Relaxed structures from a DFT study of these cases:
- a Ga dangling bond (backed by three N) with added SH near the interface of Al2SiO5 on GaN(0001)
- a Ga dangling bond (backed by three N) near the interface of Al2SiO5 on GaN(0001)

They can include metastable forms and reference structures, such as a clean host or a free molecule. Learned potentials proposed many of the starting structures, and made any amorphous part.

A periodic cell (Al30Ga75H4N75O76SSi15, charge +1, net moment 1 μB), relaxed in r2SCAN:
276
Lattice="11.4785 0 0 -0.4415 11.47 0 0.5053 -0.5656 23.5528" pbc="T T T"
N 3.587 0.906 0.024
N 10.277 7.82 0.048
N 0.992 10.112 0.038
N 0.472 1.643 0.07
N 2.7 3.945 0.08
N 8.073 5.532 0.079
N 7.235 8.591 0.051
N 9.38 10.851 0.081
Ga 8.454 0.692 0.526
Ga 5.381 1.478 0.496
Ga 3.635 7.516 0.537
Ga 7.567 3.721 0.572
Ga 4.507 4.497 0.581
Ga 1.404 5.267 0.608
Ga 9.883 5.974 0.588
Ga 6.7 6.809 0.63
Ga 0.578 8.306 0.645
Ga 5.842 9.815 0.568
Ga 2.815 10.537 0.586
Ga 2.248 2.176 0.688
Ga 10.697 2.991 0.654
Ga 8.942 9.057 0.721
Ga -0.331 11.358 0.72
N 8.464 0.671 2.495
N 5.39 1.436 2.475
N 7.589 3.73 2.527
N 4.505 4.486 2.549
N 3.611 7.548 2.528
N 5.839 9.87 2.529
N 2.753 10.607 2.548
N 2.291 2.181 2.611
N 10.688 2.969 2.595
N 1.421 5.281 2.565
N 9.824 6.024 2.555
N 6.718 6.799 2.583
N 0.557 8.318 2.579
N 8.944 9.086 2.637
N -0.35 11.366 2.636
Ga 6.703 0.177 3.168
Ga 3.639 0.913 3.193
Ga 0.527 1.691 3.244
Ga 8.907 2.458 3.169
Ga 5.823 3.217 3.165
Ga 2.743 3.987 3.186
Ga 11.14 4.758 3.207
Ga 8.045 5.517 3.174
Ga 4.939 6.277 3.166
Ga 1.878 7.046 3.22
Ga 10.271 7.799 3.22
Ga 7.15 8.585 3.198
Ga 4.07 9.327 3.172
Ga 1.001 10.1 3.225
Ga 9.347 10.884 3.224
N 6.705 0.182 5.127
N 8.916 2.465 5.124
N 5.82 3.224 5.123
N 2.734 3.986 5.147
N 8.039 5.521 5.132
N 4.934 6.285 5.127
N 4.059 9.345 5.137
N 3.621 0.927 5.155
N 0.534 1.696 5.189
N 11.138 4.757 5.153
N 1.861 7.057 5.168
N 10.26 7.825 5.173
N 7.145 8.594 5.152
N 0.982 10.115 5.173
N 9.356 10.892 5.17
Ga 6.697 6.795 5.745
Ga 11.573 -0.089 5.807
Ga 8.466 0.695 5.775
Ga 5.379 1.452 5.779
Ga 2.305 2.209 5.808
Ga 10.68 2.976 5.775
Ga 7.585 3.734 5.752
Ga 4.498 4.505 5.765
Ga 1.425 5.269 5.786
Ga 9.809 6.029 5.759
Ga 3.631 7.563 5.789
Ga 0.552 8.338 5.81
Ga 8.914 9.1 5.774
Ga 5.814 9.868 5.772
Ga 2.745 10.616 5.811
N 8.467 0.711 7.725
N 5.364 1.462 7.733
N 10.684 2.984 7.728
N 7.58 3.737 7.708
N 4.487 4.51 7.721
N 1.425 5.281 7.736
N 9.817 6.036 7.706
N 6.687 6.799 7.697
N 3.626 7.565 7.742
N 8.912 9.112 7.739
N 5.802 9.879 7.729
N 11.567 -0.081 7.771
N 2.296 2.213 7.784
N 0.559 8.362 7.77
N 2.73 10.619 7.781
Ga 6.699 0.198 8.343
Ga 11.147 4.762 8.344
Ga 8.031 5.535 8.28
Ga 10.262 7.826 8.303
Ga 7.12 8.584 8.307
Ga 3.621 0.923 8.41
Ga 0.513 1.71 8.383
Ga 8.922 2.492 8.358
Ga 5.805 3.25 8.354
Ga 2.736 4.016 8.396
Ga 4.93 6.279 8.38
Ga 1.871 7.058 8.394
Ga 4.05 9.333 8.414
Ga 9.343 10.915 8.356
Ga 0.971 10.145 8.459
N 8.048 5.55 10.209
N 6.693 0.224 10.281
N 0.488 1.716 10.35
N 8.935 2.523 10.325
N 5.795 3.266 10.312
N 11.158 4.773 10.299
N 4.93 6.26 10.339
N 1.86 7.065 10.339
N 10.264 7.831 10.253
N 7.106 8.577 10.263
N 9.3 10.938 10.331
N 3.615 0.911 10.394
N 2.718 4.028 10.374
N 4.05 9.306 10.37
N 0.945 10.183 10.483
Ga 8.869 9.103 10.729
Ga 7.575 3.804 10.838
Ga 9.809 6.042 10.788
Ga 8.42 0.756 10.94
Ga 5.381 1.469 10.925
Ga 2.271 2.222 10.878
Ga 6.702 6.781 10.863
Ga 0.541 8.342 10.931
Ga 5.814 9.888 10.907
Ga 11.471 -0.028 11.046
Ga 10.69 3.03 10.98
Ga 4.48 4.514 11.042
Ga 1.4 5.312 11.014
Ga 3.626 7.525 11.077
Ga 2.783 10.581 11.115
O 6.905 6.462 12.649
O 6.033 10.193 12.643
O 2.217 2.112 12.739
O 7.533 3.846 12.711
O 9.774 5.779 12.651
O 8.326 1.161 12.806
O 5.435 1.772 12.801
O 3.617 7.017 12.836
O 0.754 8.147 12.754
O 11.055 0.463 12.902
O 11.094 3.21 12.878
O 4.176 4.119 12.917
O 1.15 5.443 12.938
S 9.483 9.01 12.871
O 3.193 10.284 12.894
H 9.461 7.656 12.953
Al 7.064 2.267 13.41
Al 0.611 1.843 13.521
Al 8.201 5.364 13.483
Al 3.838 2.173 13.593
Al 11.024 4.866 13.583
Al 2.315 6.5 13.816
Al 9.492 0.354 13.908
Si 6.511 10.027 14.142
O 8.167 10.284 14.092
Si 0.626 8.688 14.241
Al 6.358 7.008 14.255
Si 2.774 10.721 14.375
Si 4.361 4.652 14.46
O 1.179 10.186 14.458
O 3.391 0.815 14.585
O 9.243 4.439 14.679
O 8.093 6.8 14.682
O 6.035 8.602 14.716
O 5.646 5.505 14.801
O 1.649 7.635 15.048
O 7.146 2.47 15.08
O 4.126 3.152 15.132
O 3.058 5.422 15.129
O 10.802 8.106 15.087
O 6.46 -0.302 15.156
O 0.803 1.756 15.199
O 11.32 5.483 15.377
O 9.746 0.882 15.504
Al 9.136 7.782 15.654
O 3.484 10.24 15.837
Si 9.895 4.909 16.061
Al 0.441 6.991 16.29
O 8.642 9.2 16.432
Al 5.584 -0.377 16.632
Al 1.031 0.808 16.569
Si 6.685 2.422 16.577
O 5.303 1.515 16.82
Al 3.615 2.405 16.785
O 9.375 6.306 16.827
O 0.718 10.553 16.934
O 1.842 3.517 17.027
O 10.224 3.672 17.024
Al 2.864 5.06 17.006
Al 9.453 1.192 17.12
O 6.671 3.871 17.243
O 2.671 0.965 17.288
O 1.569 6.221 17.407
Al 2.644 10.636 17.403
O 7.743 1.531 17.521
O 11.268 8.047 17.579
O 4.08 3.889 17.742
O 3.935 6.612 17.719
Al 0.306 3.274 17.78
O 6.713 6.782 17.807
O 6.543 10.086 17.775
O 11.287 1.397 17.887
Si 8.136 9.652 17.865
Si 0.409 9.408 18.075
O 9.386 -0.33 18.247
O 4.221 10.806 18.195
O 2.059 9.088 18.262
Al 8.382 6.689 18.387
Al 2.465 7.349 18.496
Al 5.614 4.08 18.61
Si 5.321 6.896 18.587
O 8.461 8.42 18.865
Al 5.437 10.07 19.23
Al 10.757 0.159 19.304
O 9.197 2.472 19.329
O 11.422 4.001 19.343
O 8.921 5.25 19.255
O 4.935 8.307 19.315
O 11.224 10.191 19.279
Al 7.548 1.706 19.398
O 6.222 2.803 19.644
O 5.393 5.565 19.584
Si 9.794 3.987 19.663
O 7.094 0.059 19.965
O 2.067 6.937 20.072
O 10.678 0.887 20.949
O 5.346 10.019 21.092
O 1.743 -0.402 21.301
O 7.695 1.962 21.328
O 1.449 2.52 21.291
O 10.058 3.737 21.303
O 2.337 4.699 21.289
O 9.374 7.285 21.282
O 6.367 7.476 21.334
O 8.043 9.842 21.342
O 4.629 2.605 21.411
O 0.237 5.973 21.441
O 0.238 8.607 21.445
O 2.93 9.026 21.359
Si 6.258 2.923 21.525
Al 0.456 4.187 21.465
O 6.726 4.464 21.502
Al 5.684 5.853 21.537
Si 2.442 6.322 21.505
O 4.067 6.66 21.507
Al 4.607 8.424 21.527
Si 6.756 10.785 21.489
Al 9.439 2.087 21.64
Al 7.932 8.128 21.715
Al 0.852 0.966 21.777
Al 3.061 3.182 21.788
Si 10.865 7.277 21.84
Si 1.517 9.561 21.817
H 4.043 0.341 22.556
H 8.528 4.967 22.611
H 9.886 10.214 22.615
N 7.18 -0.357 23.258
N 6.323 2.673 23.414
N 2.311 6.497 23.359
N 9.459 1.902 23.493
N 11.69 4.136 23.469
N 5.479 5.698 23.533
N 4.629 8.718 23.491

A periodic cell (Al30Ga75H4N75O76SSi15, charge +1, net moment 1 μB), relaxed in r2SCAN:
276
Lattice="11.4785 0 0 -0.4415 11.47 0 0.5053 -0.5656 23.5528" pbc="T T T"
N 3.588 0.903 0.023
N 10.279 7.819 0.048
N 0.995 10.11 0.038
N 0.471 1.641 0.067
N 2.7 3.942 0.079
N 8.072 5.53 0.079
N 7.237 8.587 0.052
N 9.382 10.848 0.079
Ga 8.457 0.692 0.52
Ga 5.383 1.474 0.494
Ga 3.636 7.514 0.534
Ga 10.694 2.989 0.648
Ga 7.568 3.718 0.567
Ga 4.505 4.495 0.581
Ga 1.405 5.265 0.607
Ga 9.883 5.972 0.587
Ga 6.699 6.805 0.63
Ga 0.581 8.304 0.644
Ga 5.845 9.813 0.566
Ga 2.817 10.535 0.586
Ga 2.247 2.173 0.686
Ga 8.943 9.056 0.72
Ga -0.33 11.356 0.717
N 8.464 0.67 2.491
N 5.39 1.434 2.473
N 7.588 3.727 2.524
N 4.504 4.484 2.549
N 3.61 7.546 2.525
N 5.839 9.868 2.527
N 2.753 10.605 2.548
N 2.29 2.179 2.609
N 10.687 2.967 2.591
N 1.42 5.279 2.564
N 9.822 6.022 2.553
N 6.716 6.797 2.582
N 0.556 8.316 2.578
N 8.943 9.085 2.636
N -0.35 11.364 2.634
Ga 6.704 0.176 3.165
Ga 3.639 0.912 3.19
Ga 0.526 1.689 3.24
Ga 8.906 2.456 3.167
Ga 5.823 3.215 3.162
Ga 2.742 3.986 3.185
Ga 11.139 4.756 3.204
Ga 8.043 5.514 3.171
Ga 4.937 6.274 3.165
Ga 1.877 7.044 3.218
Ga 10.27 7.798 3.218
Ga 7.15 8.582 3.195
Ga 4.07 9.325 3.169
Ga 1 10.099 3.223
Ga 9.346 10.883 3.22
N 6.704 0.181 5.126
N 8.914 2.463 5.124
N 5.819 3.224 5.122
N 2.731 3.985 5.147
N 8.037 5.519 5.129
N 4.93 6.283 5.126
N 7.142 8.591 5.149
N 4.057 9.342 5.134
N 3.62 0.927 5.152
N 0.532 1.695 5.187
N 11.136 4.756 5.15
N 1.859 7.055 5.167
N 10.257 7.824 5.17
N 0.979 10.115 5.172
N 9.353 10.891 5.166
Ga 6.694 6.792 5.742
Ga 11.569 -0.09 5.804
Ga 8.465 0.693 5.775
Ga 5.378 1.451 5.776
Ga 2.303 2.208 5.804
Ga 10.678 2.976 5.772
Ga 7.583 3.733 5.751
Ga 4.495 4.504 5.764
Ga 1.423 5.268 5.785
Ga 9.806 6.028 5.756
Ga 3.628 7.561 5.788
Ga 0.549 8.336 5.807
Ga 8.911 9.098 5.77
Ga 5.811 9.867 5.767
Ga 2.745 10.615 5.805
N 8.469 0.707 7.729
N 5.363 1.461 7.731
N 10.682 2.985 7.725
N 7.577 3.737 7.707
N 4.482 4.509 7.722
N 1.422 5.282 7.737
N 9.812 6.036 7.701
N 6.681 6.795 7.695
N 3.622 7.563 7.743
N 8.904 9.11 7.735
N 5.797 9.879 7.723
N 11.559 -0.081 7.77
N 2.294 2.212 7.782
N 0.553 8.361 7.766
N 2.73 10.618 7.773
Ga 6.696 0.196 8.338
Ga 11.141 4.765 8.344
Ga 8.029 5.536 8.282
Ga 10.254 7.824 8.299
Ga 7.11 8.581 8.302
Ga 3.62 0.921 8.405
Ga 0.509 1.711 8.376
Ga 8.92 2.494 8.355
Ga 5.803 3.249 8.353
Ga 2.732 4.015 8.395
Ga 4.926 6.277 8.383
Ga 1.866 7.059 8.393
Ga 4.047 9.332 8.412
Ga 0.972 10.147 8.445
Ga 9.339 10.906 8.359
N 8.045 5.554 10.209
N 10.253 7.838 10.245
N 6.693 0.221 10.275
N 0.485 1.718 10.343
N 8.934 2.525 10.321
N 5.793 3.265 10.311
N 11.149 4.779 10.294
N 4.92 6.256 10.346
N 1.849 7.071 10.344
N 7.09 8.574 10.252
N 3.615 0.908 10.389
N 2.709 4.027 10.375
N 4.045 9.304 10.368
N 9.298 10.919 10.353
N 0.949 10.191 10.46
Ga 8.856 9.085 10.732
Ga 7.575 3.808 10.839
Ga 9.803 6.054 10.812
Ga 8.417 0.757 10.931
Ga 5.382 1.467 10.919
Ga 2.27 2.218 10.874
Ga 6.694 6.778 10.865
Ga 0.527 8.352 10.903
Ga 5.809 9.887 10.906
Ga 11.479 -0.026 11.024
Ga 10.69 3.035 10.977
Ga 4.473 4.506 11.042
Ga 1.389 5.315 11.008
Ga 3.617 7.525 11.078
Ga 2.78 10.579 11.112
O 9.767 5.717 12.642
O 5.992 10.214 12.643
O 2.225 2.075 12.734
O 7.503 3.854 12.713
O 6.922 6.486 12.655
O 0.539 8.287 12.73
O 8.33 1.193 12.786
O 5.435 1.763 12.796
O 3.578 7.018 12.837
O 11.068 0.416 12.901
O 11.116 3.179 12.873
O 4.155 4.103 12.92
O 1.129 5.457 12.927
S 9.084 8.698 12.947
O 3.168 10.253 12.894
H 10.101 9.569 12.983
Al 7.056 2.272 13.407
Al 0.623 1.81 13.521
Al 8.211 5.348 13.489
Al 3.839 2.137 13.592
Al 11.012 4.837 13.582
Al 2.331 6.423 13.837
Al 9.486 0.379 13.88
O 8.155 10.331 14.045
Si 6.507 10.046 14.132
Al 6.347 6.982 14.268
Si 0.634 8.675 14.251
Si 2.788 10.691 14.387
Si 4.353 4.609 14.467
O 1.202 10.16 14.508
O 3.41 0.784 14.589
O 9.28 4.397 14.671
O 6.08 8.599 14.692
O 5.611 5.493 14.801
O 8.036 6.675 14.76
O 1.641 7.59 15.003
O 7.15 2.464 15.078
O 4.136 3.112 15.133
O 3.044 5.366 15.142
O 10.808 8.124 15.104
O 6.455 -0.299 15.157
O 0.826 1.735 15.197
O 11.334 5.47 15.37
O 9.753 0.9 15.473
Al 9.119 7.761 15.572
O 3.505 10.217 15.85
Si 9.911 4.895 16.057
Al 0.42 6.985 16.29
O 8.612 9.166 16.378
Al 5.6 -0.391 16.641
Al 1.057 0.816 16.585
Si 6.707 2.418 16.58
O 5.33 1.506 16.836
Al 3.65 2.387 16.798
O 9.416 6.306 16.814
O 10.227 3.669 17.039
Al 2.856 5.041 17.021
O 0.733 10.563 16.961
Al 9.471 1.172 17.095
O 1.837 3.504 17.057
O 6.685 3.868 17.242
O 2.698 0.96 17.297
O 1.57 6.22 17.395
Al 2.661 10.628 17.414
O 7.775 1.537 17.524
O 11.289 8.049 17.592
O 4.092 3.882 17.738
O 3.935 6.602 17.721
Al 0.3 3.27 17.804
O 6.716 6.772 17.794
Si 8.142 9.634 17.819
O 6.549 10.084 17.755
O 11.286 1.393 17.889
Si 0.424 9.409 18.091
O 9.408 -0.355 18.202
O 4.235 10.804 18.206
O 2.074 9.087 18.273
Al 8.395 6.688 18.352
Al 2.463 7.343 18.49
Al 5.627 4.078 18.608
Si 5.328 6.89 18.581
O 8.474 8.416 18.831
O 8.92 5.257 19.247
Al 5.457 10.063 19.227
Al 10.752 0.143 19.299
O 4.955 8.303 19.308
O 11.23 10.184 19.295
Al 7.551 1.702 19.401
O 9.193 2.477 19.374
O 11.418 4.004 19.364
O 6.221 2.794 19.64
O 5.4 5.561 19.581
Si 9.787 4 19.679
O 7.119 0.044 19.953
O 2.07 6.931 20.067
O 10.676 0.881 20.942
O 5.356 10.017 21.088
O 1.751 -0.402 21.304
O 7.681 1.944 21.335
O 1.446 2.518 21.29
O 10.05 3.754 21.319
O 2.339 4.695 21.287
O 9.38 7.282 21.281
O 6.369 7.471 21.337
O 8.051 9.832 21.342
O 4.626 2.595 21.409
O 0.248 5.976 21.444
O 0.244 8.607 21.446
O 2.935 9.024 21.357
Si 6.253 2.914 21.528
Al 0.456 4.187 21.465
O 6.723 4.455 21.5
Al 5.684 5.849 21.534
Si 2.441 6.318 21.502
O 4.068 6.658 21.503
Al 4.612 8.422 21.526
Si 6.767 10.781 21.487
Al 9.432 2.091 21.62
Al 7.935 8.119 21.717
Al 0.848 0.962 21.773
Al 3.059 3.177 21.787
Si 10.87 7.278 21.841
Si 1.522 9.56 21.817
H 4.043 0.337 22.555
H 8.53 4.965 22.612
H 9.888 10.211 22.613
N 7.183 -0.362 23.256
N 6.32 2.67 23.416
N 2.314 6.494 23.358
N 9.459 1.901 23.48
N 11.691 4.135 23.469
N 5.479 5.694 23.531
N 4.631 8.716 23.49

A periodic cell (Al30Ga75H4N75O76SSi15), relaxed in r2SCAN:
276
Lattice="11.4785 0 0 -0.4415 11.47 0 0.5053 -0.5656 23.5528" pbc="T T T"
N 3.592 0.943 0.03
N 0.469 1.688 0.058
N 2.708 3.978 0.081
N 8.088 5.579 0.065
N 10.301 7.872 0.064
N 1.013 10.153 0.051
N 9.393 10.904 0.063
Ga 8.461 0.753 0.47
Ga 5.388 1.516 0.492
Ga 7.576 3.766 0.535
Ga 3.651 7.549 0.526
Ga 5.882 9.833 0.507
Ga 10.688 3.025 0.641
Ga 4.521 4.538 0.573
Ga 1.432 5.314 0.63
Ga 9.884 6.034 0.604
Ga 6.718 6.889 0.566
Ga 2.839 10.571 0.59
Ga 2.248 2.209 0.683
Ga 0.601 8.349 0.66
Ga 8.911 9.101 0.661
Ga -0.323 11.398 0.708
N 8.478 0.713 2.464
N 5.403 1.468 2.475
N 7.603 3.763 2.506
N 4.521 4.516 2.549
N 3.627 7.578 2.53
N 5.858 9.898 2.503
N 2.304 2.21 2.612
N 10.697 3.002 2.589
N 1.439 5.311 2.583
N 9.836 6.059 2.565
N 6.734 6.834 2.553
N 0.576 8.349 2.594
N 8.955 9.121 2.606
N 2.773 10.637 2.555
N -0.334 11.398 2.631
Ga 6.722 0.201 3.142
Ga 3.656 0.942 3.191
Ga 0.537 1.723 3.236
Ga 8.915 2.489 3.157
Ga 5.842 3.246 3.155
Ga 2.763 4.015 3.188
Ga 11.152 4.788 3.205
Ga 8.05 5.551 3.157
Ga 4.963 6.31 3.15
Ga 1.9 7.079 3.228
Ga 10.278 7.842 3.208
Ga 7.166 8.615 3.174
Ga 4.099 9.356 3.159
Ga 1.019 10.133 3.223
Ga 9.355 10.915 3.197
N 6.724 0.198 5.114
N 8.932 2.486 5.119
N 5.843 3.242 5.124
N 8.055 5.54 5.126
N 4.957 6.306 5.122
N 7.165 8.611 5.143
N 4.084 9.365 5.136
N 3.644 0.945 5.159
N 0.552 1.721 5.185
N 2.756 4.007 5.153
N 11.156 4.779 5.157
N 1.883 7.078 5.181
N 10.278 7.847 5.168
N 1.006 10.136 5.175
N 9.373 10.914 5.157
Ga 6.718 6.814 5.744
Ga 11.594 -0.068 5.792
Ga 8.479 0.714 5.765
Ga 5.405 1.465 5.78
Ga 2.327 2.227 5.802
Ga 10.694 2.997 5.774
Ga 7.606 3.755 5.755
Ga 4.523 4.527 5.762
Ga 1.444 5.288 5.789
Ga 9.823 6.051 5.757
Ga 3.659 7.584 5.792
Ga 0.568 8.358 5.809
Ga 8.932 9.118 5.766
Ga 5.839 9.886 5.769
Ga 2.772 10.63 5.814
N 8.481 0.719 7.72
N 5.396 1.461 7.745
N 10.701 2.996 7.732
N 7.606 3.746 7.718
N 4.516 4.522 7.723
N 1.447 5.292 7.746
N 9.833 6.046 7.709
N 6.711 6.803 7.704
N 8.937 9.117 7.735
N 5.831 9.884 7.734
N 11.603 -0.069 7.755
N 2.327 2.22 7.778
N 3.659 7.579 7.752
N 0.577 8.37 7.775
N 2.764 10.62 7.792
Ga 8.053 5.542 8.302
Ga 10.282 7.828 8.319
Ga 7.145 8.586 8.316
Ga 9.374 10.929 8.325
Ga 6.725 0.191 8.371
Ga 3.647 0.928 8.415
Ga 0.541 1.722 8.37
Ga 8.942 2.491 8.369
Ga 5.83 3.255 8.359
Ga 2.767 4.021 8.388
Ga 11.161 4.777 8.353
Ga 4.956 6.288 8.398
Ga 1.9 7.075 8.388
Ga 4.091 9.341 8.442
Ga 1 10.152 8.46
N 8.066 5.541 10.238
N 6.721 0.195 10.328
N 0.525 1.731 10.328
N 8.957 2.499 10.344
N 5.819 3.258 10.314
N 11.174 4.786 10.313
N 1.899 7.079 10.336
N 10.285 7.826 10.277
N 7.142 8.563 10.268
N 9.351 10.946 10.272
N 3.64 0.908 10.402
N 2.757 4.024 10.362
N 4.951 6.26 10.364
N 4.104 9.306 10.411
N 0.983 10.175 10.489
Ga 8.905 9.114 10.7
Ga 9.815 6.048 10.85
Ga 5.408 1.467 10.933
Ga 2.299 2.225 10.885
Ga 7.598 3.785 10.865
Ga 6.726 6.777 10.902
Ga 0.575 8.327 10.937
Ga 11.511 -0.011 11.028
Ga 8.47 0.717 10.956
Ga 10.715 3.025 10.974
Ga 1.45 5.316 10.965
Ga 5.868 9.865 10.995
Ga 4.513 4.505 11.06
Ga 3.654 7.524 11.117
Ga 2.817 10.577 11.136
H 10.651 9.313 12.533
O 2.236 2.111 12.744
O 7.558 3.759 12.72
O 9.76 5.696 12.699
O 6.843 6.403 12.693
O 6.401 9.937 12.713
O 5.467 1.716 12.814
O 0.633 8.152 12.785
O 11.134 0.466 12.859
O 8.344 0.944 12.854
O 11.115 3.208 12.872
O 4.198 4.087 12.924
O 1.238 5.455 12.871
O 3.588 7.053 12.882
S 9.358 9.336 12.877
O 3.281 10.268 12.914
Al 7.131 2.162 13.423
Al 0.619 1.831 13.527
Al 11.15 4.886 13.456
Al 8.161 5.381 13.524
Al 3.858 2.107 13.604
Al 9.527 0.014 13.866
Al 2.319 6.482 13.883
Al 6.295 6.958 14.328
Si 0.575 8.625 14.316
Si 6.375 9.869 14.312
O 1.208 10.106 14.445
Si 2.784 10.666 14.393
Si 4.365 4.588 14.479
O 3.347 0.767 14.587
O 8.046 6.933 14.716
O 5.656 5.417 14.837
O 5.704 8.484 14.794
O 7.963 9.937 14.816
O 8.793 4.418 14.854
O 6.174 -0.347 15.061
O 7.193 2.271 15.104
O 4.129 3.086 15.137
O 3.061 5.372 15.134
O 1.458 7.486 15.092
O 0.783 1.764 15.211
O 11.221 5.288 15.212
O 10.67 8.269 15.161
Al 8.846 8.402 15.239
O 9.822 0.674 15.42
O 3.425 10.192 15.877
Si 9.813 4.791 15.971
Al 11.496 6.89 16.425
Al 5.52 -0.401 16.65
Al 0.998 0.766 16.551
Si 6.696 2.374 16.587
Al 9.542 1.606 16.793
Al 3.588 2.399 16.811
O 10.159 3.381 16.775
O 5.319 1.484 16.874
O 9.719 6.111 16.919
O 0.671 10.521 16.912
O 1.825 3.487 17.019
Al 2.794 5.065 17.004
O 8.605 8.507 16.986
O 6.648 3.842 17.193
O 2.635 0.947 17.286
O 1.419 6.173 17.359
Al 2.602 10.619 17.422
O 7.872 1.576 17.505
Al 0.261 3.245 17.705
O 4.057 3.898 17.726
O 3.83 6.605 17.704
O 6.63 6.764 17.7
O 11.213 1.383 17.838
O 11.218 8.062 17.758
O 6.498 10.057 17.752
Al 8.38 6.835 18.131
Si 0.393 9.438 18.124
Si 8.042 9.551 18.112
O 4.172 10.815 18.216
O 2.035 9.091 18.268
Al 2.318 7.32 18.427
O 8.901 10.919 18.377
Si 5.263 6.904 18.529
Al 5.612 4.106 18.572
O 11.289 4.145 19.107
O 8.811 5.384 19.207
Al 5.39 10.07 19.229
Al 10.678 0.155 19.256
O 4.92 8.313 19.276
O 8.093 8.372 19.291
O 11.324 10.313 19.322
Al 7.557 1.737 19.371
O 9.139 2.619 19.456
O 5.358 5.585 19.548
O 6.215 2.826 19.614
Si 9.741 4.169 19.64
O 7.041 0.099 19.924
O 2.073 6.962 20.043
O 10.672 0.953 20.888
O 5.377 10.024 21.083
O 1.793 -0.333 21.345
O 7.664 1.957 21.334
O 1.414 2.585 21.3
O 10.13 3.884 21.27
O 2.341 4.73 21.306
O 9.447 7.296 21.28
O 6.345 7.509 21.326
Al 7.966 8.205 21.274
O 8.09 9.979 21.35
O 4.616 2.608 21.397
O 2.948 9.063 21.358
Al 9.438 2.2 21.517
Si 6.244 2.939 21.503
O 6.704 4.482 21.479
Al 5.674 5.887 21.501
O 0.346 6.053 21.497
Si 2.409 6.361 21.494
O 4.046 6.685 21.508
Al 4.623 8.435 21.527
O 0.263 8.675 21.454
Si 6.759 10.86 21.469
Al 0.475 4.252 21.59
Al 0.824 1.008 21.749
Al 3.06 3.21 21.787
Si 1.549 9.619 21.829
Si 10.91 7.34 21.866
H 4.041 0.375 22.563
H 8.571 5.033 22.597
H 9.89 10.264 22.597
N 7.173 -0.307 23.247
N 9.471 1.97 23.414
N 6.321 2.711 23.407
N 2.327 6.535 23.38
N 11.702 4.19 23.518
N 5.489 5.731 23.52
N 7.753 8.07 23.492
N 4.639 8.752 23.491
